Computed values

With HSE06 hybrid DFT, we obtain for a neutral vacant scandium site (Va_{Sc}) in SScSe in P-1, #2 (calculated in a cell of 36 atoms) a calculated widest gap near the Fermi level of 1.568 eV and a calculated gap between filled and empty levels of 0.000 eV.

Calculations on a (110) slab of AlCo3 in Fm-3m, #225 (4.0 Å thick film) with PBEsol+DMFT yield a calculated band gap of 0.0 eV.

Calculations on a neutral N-on-Ag antisite in Mn3AgN in P-4m2 (30-atom cell, from the pure elements) with HSE06 hybrid DFT (remark: doubtful: it includes the strain energy of another functional's geometry) yield a defect formation energy of 1.3 eV.

With r2SCAN meta-GGA, we obtain for a neutral vacant gold site (Va_{Au}) (site 1 of 3) in AsAu4Ge3Sr2 in P-4m2, #115 (calculated in a cell of 30 atoms) a mean outward shift of the defect site's first shell of neighbours of 0.043 Å and a largest shift of a host atom of 0.214 Å.